First-principles data

At the MACE-MPA-0 (machine-learned potential) level, ordered InAs0.6P0.2Sb0.2 [P1, No. 1] shows a compression modulus of 51 GPa.

According to PET-OMAD-S (machine-learned potential), Mg2Ir2LiZn3 [C222, No. 21] has a compression modulus of 120 GPa.

According to MACE-MPA-0 (machine-learned potential), Pt3Ag2 [I4/mmm, No. 139] has a compression modulus of 157 GPa.

At the r2SCAN level, Sn3P2Se6 [P-3, No. 147] shows a compression modulus of 35 GPa.

At the PBEsol level, Mo3Ru2Ni [P-6m2, No. 187] shows a compression modulus of 282 GPa.

According to PBEsol, ordered CsCdBr2.5Cl0.5 [I4/mmm, No. 139] has a compression modulus of 31 GPa.

According to PET-OMat-S (machine-learned potential), double half-Heusler Ti2Ni2InSb has a compression modulus of 119 GPa.

According to HSE06, SrCa2PSb [P4mm, No. 99] has a compression modulus of 29 GPa.

According to PBEsol, Ag5Cu4 [P-3m1, No. 164] has a compression modulus of 134 GPa.

According to PBEsol, ordered ZnSiAs0.5P1.5 [C2, No. 5] has a compression modulus of 88 GPa.

At the PBEsol level, Na2Cu2CrTe4 [C2/m, No. 12] shows a compression modulus of 36 GPa.

According to PBEsol, CaLa2HfO6 [P21/c, No. 14] has a compression modulus of 141 GPa.

At the PET-OMat-S (machine-learned potential) level, Sr4Ag2Cu2BiAs3 [Imm2, No. 44] shows a compression modulus of 47 GPa.

According to MACE-MPA-0 (machine-learned potential), ZnGePAs [Cc] has a compression modulus of 70 GPa.

According to PET-OMAD-S (machine-learned potential), GaAlNAs [P2221, No. 17] has a compression modulus of 105 GPa.

At the MACE-MPA-0+D3(BJ) (machine-learned potential) level, NbV3O10 [Pm] shows a compression modulus of 80 GPa.